Compound	Space group	System	Theory	Remark	WF [eV]
ZrCoCu2	I4/mmm	(100) surface, 7.2 Å film	r2SCAN	-	4.13
TiNbNi	Ima2	(010) slab, 12.1 Å thick film	optB86b-vdW	-	3.75
Au₂Ag₃	R3̄m	(0001) slab, 11.8 Å thick film	HSE06	doubtful	4.58
MgRuGa	I4mm	(110) surface, 11.2 Å film	LDA	-	4.45
Co₃PtNi₂	I4₁/amd	(001) slab, 5.3 Å thick film	LDA+SOC	-	5.07
Ba₂SrMg	P4mm	(110) slab, 15.0 Å thick film	LDA	-	1.18
PdIn	P2₁3	(001) slab, 5.2 Å thick film	r2SCAN+D3(BJ)-ATM	-	4.45
Sc₂SbS	Pnma	(001) slab, 13.1 Å thick film	PBEsol	-	2.36